Calculated properties

According to GFN1-xTB (tight binding), ordered Zr$_{0.75}$Ti$_{0.25}$Se$_2$ [#65] (uniaxially strained by +3% along [010], zero transverse strain) has an elastic strain energy of 9.435 meV atom⁻¹ and a stress along the uniaxial loading direction (positive for tension) of 4.011 GPa.
At the BEEF-vdW level, HfTi$_2$Te$_6$ [#163] shows a density of states N(E) averaged over approximately E$_F$ ± 0.4 eV of 0.514 states/eV per atom and a total energy minus that of the P$\bar{3}$1m configuration in which 67% of pairs are unlike of -0.283 meV atom⁻¹.